Simulation summary

## rhombohedral ordered RuTe0.25Se1.75 (R3)
r2SCAN+rVV10 results
volume: 18.1 Å³/atom

## orthorhombic LiCa2YSeS3 (Pnma)
DFT-r2SCAN results
calculated band gap: 2.47 eV

## (001)-oriented tetragonal ScHfSb surface (I4/mmm)
DFT-r2SCAN results
surface energy: 0.86 J/m2

## (10-11)-oriented hexagonal CaAgP surface (P63/mmc)
DFT-r2SCAN results
remark: on (10−11), N next to Ca, H to Ca and P
barrier to splitting adsorbed NH3 in r2SCAN: 0.85 eV
transition-state energy for splitting NH3 in r2SCAN: -0.06 eV

## RaBaPt (P3m1)
r2SCAN+rVV10 results
density: 6.72 g/cm³
energy above competing phases: -1 meV/atom
cohesive energy: 3.97 eV/atom
states at Fermi level: 0.42 per eV per atom

## monoclinic Zr8O2N3 (C2/m)
DFT-r2SCAN results
bulk modulus: 186 GPa

## hexagonal Li2CaOS (P63/mmc)
G0W0 from r2SCAN results
calculated band gap by G0W0: 5.95 eV

## (20-21)-oriented 2H-AgAlO2 surface
DFT-r2SCAN results
remark: may be polar
surface energy: 1.27 J/m2

## Al2S3 (R3m)
G0W0 from r2SCAN results
calculated least direct gap by G0W0 with spin-orbit coupling: 3.92 eV
calculated excess of the least direct gap over the band gap by G0W0 with spin-orbit coupling: 0.51 eV

## (100)-oriented orthorhombic Cu2SiS3 surface (Cmc21)
the study of adsorption in HSE06+D4 (starting from r2SCAN's structures) results
adsorption energy of H by HSE06+D4: 1.55 eV

## monoclinic Cs2PbHf2O6 (P21/c)
DFT-r2SCAN results
formation energy: -2.67 eV/atom

## (11-23)-oriented hexagonal TiCo6Ge6 surface (P6/mmm)
DFT-r2SCAN results
surface energy: 1.74 J/m2

## Ti2V10W3Ag5 (P4/mmm)
DFT-PBEsol results
calculated band gap: 0.00 eV

## (001)-oriented tetragonal CdIn2ZrS6 surface (I41/amd)
r2SCAN+rVV10 results
ionization energy: 6.38 eV

## (310)-oriented tetragonal La2InGe2 surface (P4/mbm)
r2SCAN+rVV10 results
surface energy: 1.03 J/m2

## tetragonal CsAg2Te2 (P4/nmm)
DFT-r2SCAN results
volume: 30.4 Å³/atom

## TlHf2BTe2 (P-3m1), (0001) surface
r2SCAN+rVV10 results
surface energy: 0.36 J/m2

## (001)-oriented tetragonal TaGaSb surface (P4/nmm)
DFT-r2SCAN results
surface energy: 0.82 J/m2

## monoclinic La15Cu16O45(BO3) (Cm)
r2SCAN+U results
formation energy: -2.19 eV/atom

## tetragonal SrY2Te4 (I-42d)
r2SCAN+rVV10 results
net magnetic moment: 0.00 μB/atom

## monoclinic NaGaTe2 (C2/c)
r2SCAN+rVV10 results
density: 4.64 g/cm³
energy above competing phases: 25 meV/atom
cohesive energy: 2.97 eV/atom

## orthorhombic Ni5Al2O8 (Immm)
r2SCAN+U results
volume: 9.3 Å³/atom

## monoclinic La5YSc4Al5SiO23N (C2)
DFT-HSE06 results
calculated band gap: 3.96 eV

## (100)-oriented τ-Ni21B6Sb2 surface
DFT-r2SCAN results
remark: on (100), with the saddle 0.06 eV below the gas
barrier to splitting gaseous H2O in r2SCAN: 0.00 eV

## (105)-oriented tetragonal KCu2Si2 surface (I4/mmm)
DFT-r2SCAN results
surface energy: 0.49 J/m2

## tetragonal LiCuAl2S4 (I-4)
r2SCAN, averaged at 300 K, over all directions results
mean hole mass: 5.85 mₑ

## KThPt4 (R32)
DFT-r2SCAN results
share of the equilibrium shape on {100}: 20 %

## (001)-oriented triclinic Sr8InSn7O24 surface (P-1)
DFT-r2SCAN results
surface energy: 1.22 J/m2

## Rb3SrIO6 (R3)
DFT-r2SCAN results
formation energy: -1.58 eV/atom

## tetragonal Pt3Ga5 (I4/m)
DFT-r2SCAN results
bulk modulus: 145 GPa

## orthorhombic GeS, substitutional chlorine on the sulfur site (ClS)
the study of a defect in HSE06 (with r2SCAN+rVV10's lattice and size correction) results
Cl's donor level below the conduction-band bottom, by HSE06: 0.25 eV
defect's acceptor level by HSE06, above the valence-band top: 1.43 eV
defect's deepest level by HSE06, from the nearer band edge: 0.25 eV

## orthorhombic Be2In3Al2Si2N9 (Pna21)
DFT-r2SCAN results
formation energy: -0.97 eV/atom